Compound & Symmetry & System & Functional & Result \\
\hline
CoNiSm2O6 & P2_1/c & temperature: 300 & Boltzmann equation in PET-OMat, on a structure that the potential relaxed and DFT didn't & mean frequency-normalised phonon linewidth at 300 K from MLIP-based Boltzmann transport 2.30 %; wave-like tunneling fraction of κL at 300 K from the Boltzmann transport equation with a machine learning potential 8.72 %; τ_4ph⁻¹/τ_tot⁻¹ for heat-carrying phonons at T = 300 K (machine-learned potential, Boltzmann equation) 3.2 %; phonon mean free path at 50% cumulative lattice thermal conductivity at 300 K (BTE, machine-learning potential) 38.9 nm \\
GaZn2AgS4 & I-42m & temperature: 300, mass of: Ga, mass: 27.0 & Boltzmann equation in the hybrid HSE06, with Ga's mass set to 27 & wave-like tunneling fraction of κL at 300 K from the HSE06 Boltzmann transport equation with one element's atomic mass altered 1.74 %; 4ph share of the total scattering rate of heat-carrying phonons at 300 K (HSE06 phonon BTE, mass substitution on one element) 20.8 %; 50% heat accumulation mean free path Λ50 at 300 K from the Boltzmann transport equation (HSE06, mass substitution on one element) 159.8 nm; a-axis lattice thermal conductivity at 300 K (BTE, HSE06, atomic mass of one element modified) 5.58 W/mK; lattice thermal conductivity along the b axis at 300 K from the Boltzmann transport equation in HSE06 with the atomic mass of one element changed 5.58 W/mK; c-axis κL at 300 K (HSE06, phonon BTE, one element's mass modified) 4.63 W/mK \\